Calculated properties

Ba2ZrTiO6 (space group No. 225) / r2SCAN (remark: doubtful: the cell and its end members may not have kept one structure) / energy of mixing from BaTiO3 and BaZrO3 in the R3m structure 0.523 meV/atom